| formula | symmetry | method | result |
|---|---|---|---|
| RbPbBr3 | Pnma | r2SCAN+rVV10 | volume 34.6 Å^3/atom |
| Y2Al3Si4(001) surface | Cmce | r²SCAN | surface energy 0.85 J/m² |